| crystal | symmetry | theory | remark | mixing energy relative to Mg₂ZrAu₂Ga₂ and Mg₂ZrAg₂Ga₂ in the R-3m structure [meV per atom] |
|---|---|---|---|---|
| Mg₄Zr₂AgAu₃Ga₄ | Pm | vdW-DF3-opt2 | doubtful: it includes the strain energy of another functional's geometry | 0.827 |